r2SCAN+rVV10 run on clean silicon (100) surface with p(2×2) ordering of buckled dimers, reaction SiH3Me → SiH2Me* + H* (SiH3Me = methylsilane), 1.18 nm² supercell finished: Si-Si distance at the transition state (a bond that the reaction forms) = 2.81 Å, H-Si distance at the transition state (a bond that the reaction forms) = 1.60 Å, Si-H distance at the transition state (a bond that the reaction breaks) = 1.74 Å, lower bound on the transition state's imaginary frequency = 139 cm-1, zero-point correction to the transition-state energy (relative to the separated reactants) = 0.00 eV